Simulation summary

HSE06@PBE run on cubic HfSiO4 (space group F-43m) finished: theoretical largest spacing between adjacent energy levels near the Fermi level = 6.433 eV, theoretical E_LUMO − E_HOMO = 6.433 eV; vs experimental value: HfSiO4 (amorphous): band gap 6.0 eV
r²SCAN run on hexagonal SiO2 (space group P6222) finished: theoretical band-gap energy = 6.29 eV; vs experimental value: SiO2 (phase not stated): band gap 9.0 eV (300 K)
SevenNet-l3i5+D3(BJ) (machine-learned potential) run on Ti2GeO6 (space group C2) finished: formation energy per atom = -2.51 eV per atom
HSE06@PBE run on trigonal ordered ZnSe0.5Te0.5(11-20) (space group P3m1), 6.3 Å thin film finished: EA = 3.35 eV
PBE run on cubic Na3AgLi4S4 (space group P-43m) finished: average volume per atom = 19.4 Å³/atom
PET-MAD-S 1.6 (machine-learned potential) run on monoclinic ordered WSe0.25Te1.75 (space group Pm), neutral Te vacancy (VTe) (site 6 of 7), 24-atom host supercell, chemical potentials taken from the elemental phases (remark: doubtful: it includes the strain energy of another functional's geometry) finished: formation enthalpy = 2.54 eV
PBE run on Mg5Cd (space group C2/m), (010) surface, 14.3 Å film finished: workfunction = 3.42 eV
PBE+D3(BJ) run on monoclinic SnPtS4 (space group P2/m), ultrathin sheet, 1-layer slab finished: electron effective mass m* = 0.53 m₀
PBEsol run on monoclinic Si2GeN4(010) (space group P21/m), 7.4 Å thin film (remark: doubtful: it includes the strain energy of another functional's geometry) finished: specific surface energy = 2.64 J/m²
PET-OMat-S (machine-learned potential) run on cubic Mo6AlSi (space group Pm-3), Ge-on-Si substitution (GeSi), 1 out of 4 finished: substitution energy E_sub = 0.63 eV
PBE run on hexagonal NbWAlC (space group P-6m2), B-on-C substitution (BC), 1 out of 8 finished: length of lattice vector a = 3.084 Å, lattice parameter c = 13.66 Å, average bond length at the dopant site (6 nearest neighbors) = 2.178 Å, relative change in mean atomic volume = 0.484 %
rev-vdW-DF2 run on orthorhombic ordered SnS0.5Se0.5 (space group Amm2), ultrathin sheet, 1-layer slab (remark: doubtful) finished: EA = 3.41 eV
PBEsol run on tetragonal BaFe2PAs(100) (space group I4mm), 5.8 Å thin film (remark: doubtful) finished: DOS within ~0.2 eV of E_F = 1.313 states/eV per atom
PBE run on cubic SrTiO3 (space group Pm-3m), In substituting for Ti, 14.3% In finished: theoretical largest spacing between adjacent energy levels near the Fermi level = 2.324 eV, theoretical E_LUMO − E_HOMO = 0.000 eV; vs experimental value: undoped SrTiO3 (Pm-3m): band gap 3.2 eV (298 K)
SevenNet-0 (machine-learned potential) run on monoclinic GeSi2(001) (space group C2/m), d_slab = 10.1 Å, hydrogen termination finished: E_surf with the bulk solid and H2 molecules as reference states = 0.159 J/m²
SevenNet-0 (machine-learned potential) run on monoclinic TaWSe4 (space group C2/m), ultrathin sheet, 1-layer slab (remark: doubtful: it includes the strain energy of another functional's geometry) finished: formation energy per atom = -0.73 eV per atom
r²SCAN run on cubic CoFe(110) (space group Pm-3m), 9.9 Å thin film finished: workfunction = 4.95 eV
r²SCAN run on Mo3Re (space group P4/mmm), neutral Mo vacancy (next to 4 Mo and 4 Re), 32-atom cell finished: DOS within ~0.4 eV of E_F = 0.717 states/eV per atom
MACE-MPA-0 (machine-learned potential) run on orthorhombic Y2O3(010) (space group Pccn), 12.1 Å thin film finished: specific surface energy = 0.51 J/m²; vs experimental value: Y2O3 (cubic, Ia-3): mean surface energy 1.66 J/m² (surface enthalpy)
SevenNet-0+D3(BJ) (machine-learned potential) run on alpha-TiNBr (space group Pmmn), neutral Br vacancy (VBr), 24-atom host supercell, chemical potentials taken from the elemental phases finished: formation enthalpy = 2.37 eV
HSE06 run on monoclinic Al5InP6 (space group Cm) finished: theoretical band-gap energy = 2.29 eV
MACE-MPA-0 (machine-learned potential) run on cubic HfOS (space group P213), Cl-on-S substitution (ClS), 1 out of 8 finished: substitution energy E_sub = -0.02 eV
r2SCAN+D3(BJ) run on monoclinic W3S3TeSe2 (space group Cm), ultrathin sheet, 1-layer slab (remark: doubtful) finished: EA = 4.25 eV
PBE+D3 run on wurtzite AlN (space group P63mc) finished: theoretical largest spacing between adjacent energy levels near the Fermi level = 4.071 eV, theoretical E_LUMO − E_HOMO = 4.071 eV; vs experimental value: band gap 6.2 eV (adamantine, 300 K)